Within r2SCAN with a full core hole, an O atom (neighbours Ga at 1.87 Å (which has 4 O), Zn at 1.88 Å (3 O), In at 2.07 Å (5 O); 3.83 Å from the defect) at an O vacancy (charge 0; the missing O was bonded to 2 In, 1 Ga and 1 Zn; nearest metals In at 1.8 Å, Zn at 1.9 Å, In at 2.3 Å, Zn at 3.2 Å and Ga at 3.2 Å) in non-crystalline In–Ga–Zn oxide with [In]:[Ga]:[Zn] = 1:3:2 (broadened by 1 eV, energy scale aligned to the experimental peak of ZnO) (remark: not checked against measurements; a learned potential made the glass; includes a lasting rearrangement of the glass) is found to have an O K-edge absorption cross section at the 1st of 2 peaks of 1.04 Mb and a cross section at the 2nd of 2 maxima in the O K-edge NEXAFS of 0.74 Mb.